{"formula": "otherwise H-saturated Si(111) surface", "case": "band of the antisymmetric Si-H stretch of SiH2 bonded to Cl and Si (one mode per cell) at the reacting site after the step SiH2Cl2(g) → SiH2Cl* + Cl* (at two neighbouring top atoms (bare Si and bare Si)), cell area 1.2 nm²", "xc": "PBEsol", "remark": "the product may have lower forms", "harmonic vibrational wavenumber ν̃ [cm⁻¹]": 2152}
{"formula": "Pca2₁ ZrO2 with 12.5% Ti on the cation sites", "case": "ε = +2% (biaxial), (001) film, Zr28Ti4O64 SQS supercell, uniform P reversal, oxygen moving across the cation planes via a Pbcm structure", "xc": "r2SCAN+rVV10", "remark": "this method missed its lab check; real films switch at far lower fields", "forward intrinsic coercive field (maximum-slope estimate from the switching path) [MV/cm]": 12.6, "intrinsic E_c from the steepest slope of the path (backward) [MV/cm]": 12.8}
{"formula": "amorphous In-Ga oxide (In:Ga = 1:1)", "case": "O atom (neighbours Ga at 1.94 Å (which has 3 O), In at 2.13 Å (5 O), In at 2.17 Å (6 O); 2.64 Å from the defect) at an O vacancy holding one H (charge -1; as H on metal; the missing O was bonded to 2 In and 2 Ga; nearest metals Ga at 1.9 Å, In at 2.1 Å, In at 2.2 Å, Ga at 2.3 Å and Ga at 3.6 Å)", "xc": "LAK ΔSCF on r2SCAN geometries", "remark": "not checked against measurements; a learned potential made the glass; metals trap two of the electrons, and in HSE06 such forms are almost never as stable as charge +1; without the cell's charged background, about 0.2 eV higher per unit of positive charge", "ΔBE(O 1s) relative to the O mean in the defect-free film [eV]": -1.20}
{"formula": "sapphire (Al2O3)", "case": "Ge replacing Al neighboring Y replacing Al, charge -1, atom: Ge with 6 O at 2.06 to 2.32 Å, part of the defect", "xc": "r2SCAN ΔSCF", "remark": "such values missed their lab check", "Ge 2p core-level binding energy shift relative to substitutional Ge on the Al site in charge state +1 [eV]": -3.03, "initial-state term of ΔE_B(Ge 2p) (reference: Ge on the Al site, defect charge +1) [eV]": -2.91, "final-state contribution to the Ge 2p core-level shift relative to Ge on the Al site in charge state +1 [eV]": -0.12}
{"formula": "CdS", "sg": "No. 186", "case": "WZ, (0001)[2-1-10] shear loading, other σ_ij = 0", "xc": "r²SCAN", "relative volume change at 1.4% shear strain [%]": 0.0, "relative volume change at 3.5% shear strain [%]": -0.1, "relative volume change at 7% shear strain [%]": -0.2, "relative volume change at 10.5% shear strain [%]": -0.5, "relative volume change at 14% shear strain [%]": -0.9, "relative volume change at 17.5% shear strain [%]": -1.5}
{"formula": "Ge", "sg": "No. 227", "case": "substitutional Hf on the Ge site at the Lomer dislocation core, Burgers vector 1/2⟨110⟩, line along ⟨110⟩, glide plane (001), core structure: 5/7 ring, one defect per 16.1 Å of line", "xc": "r²SCAN", "remark": "the crystal between the cell's cores is strongly sheared", "nearest-neighbor distance of Hf at the dislocation core, charge state 0 [Å]": 2.61, "Löwdin charge on Hf at the dislocation core in charge state 0 [e]": 0.73, "distance of the lowest-energy site from the dislocation core centre, charge state 0 [Å]": 4.7, "excess Voronoi volume of its most stable site in the clean dislocation core, for charge state 0 [%]": 2.5}
{"formula": "amorphous Ga-Zn oxide (Ga:Zn = 1:5)", "case": "Zn atom (with a share of the trapped electrons; neighbours O at 1.99, 1.99 and 2.00 Å; nearest metal Ga at 2.38 Å; 2.64 Å from the defect) at an O vacancy holding one H (charge -1; as H on metal; the missing O was bonded to 1 Ga and 3 Zn; nearest metals Ga at 1.7 Å, Zn at 1.8 Å, Zn at 2.3 Å, Zn at 2.6 Å and Zn at 3.1 Å)", "xc": "r²SCAN", "remark": "not checked against measurements; a learned potential made the glass; it may ionize in a larger cell; metals trap two of the electrons, and in HSE06 such forms are almost never as stable as charge +1; without the cell's charged background, about 0.2 eV higher per unit of positive charge; with the core hole its sign may differ", "initial-state zinc 1s core-electron binding energy minus its mean value in the film without defects [eV]": 0.09, "Zn 1s binding energy shift without final-state effects, relative to the same atom in the absence of the defect [eV]": 0.07}
{"formula": "zinc-blende GaSb", "sg": "F-43m", "case": "interstitial H, charge -1, no free-carrier scattering, 1e20 defects/cm³", "xc": "r2SCAN + T-matrix and Boltzmann transport", "remark": "this method missed its lab check on dopants that give free carriers; the defect's scattering is probably a little low", "phonon thermal conductivity at 300 K including only the defect's force-constant perturbation and not its mass [W/mK]": 18.1}
{"formula": "F out-diffusion at Al-terminated NiAl(100)", "case": "θ_F = 1.5 nm⁻², IS: lowest subsurface minimum at depth ≤ 2.15 Å, FS: lowest on-surface minimum", "xc": "BEEF-vdW on rescaled rev-vdW-DF2 geometries", "remark": "not checked against measurements", "overall activation energy (no ZPE) [eV]": 0.54}
{"formula": "the aqueous cleavage of the Ge-H bond of Ge(GeH3)(SiH3)2-H (a cluster model of SiGe) by water", "case": "3 further explicit waters, in pure water, direct path with no adduct", "xc": "ωB97M-V/SMD//B3LYP-D4", "remark": "this method missed its lab check; ωB97M-V's barriers for Ge and SiGe are far above those from measured etch rates", "electronic part (gas phase) of the Gibbs activation barrier at 25 °C [kJ/mol]": 237.5, "continuum solvation component of the Gibbs free energy barrier at 25 °C [kJ/mol]": -75.1, "ZPE contribution to ΔG‡ at 25 °C [kJ/mol]": -10.9, "thermal enthalpy contribution to ΔG‡ at 25 °C [kJ/mol]": 1.9, "−TΔS contribution to ΔG‡ at 25 °C [kJ/mol]": 40.5}
{"formula": "hexagonal GaN", "case": "Cd replacing Ga neighboring Mg replacing Ga, charge 0, spin 1, about Cs symmetry, nucleus: N with 3 Ga at 1.95 to 1.96 Å and 1 Cd at 2.21 Å, 3.61 Å from the atom with the most spin", "xc": "HSE06", "PAW-sphere p spin population of the atom [electrons]": 0.328}
{"formula": "antiferrodistortive TiSrO3", "case": "Ag replacing Ti, net magnetization 2 μB (q = -1), 1 μB (q = -2)", "xc": "HISS", "remark": "depends on the cell's size; may include a distortion of the host itself; such barriers missed their lab check, and real ones can be far lower", "electron capture barrier from Marcus theory (initial charge state -1) [eV]": 0.26, "classical hole trapping barrier from configuration-coordinate potential energy curves, defect charge -2 before capture [eV]": 0.14, "Marcus-theory energy barrier to hole capture, initial charge -2 [eV]": 0.10}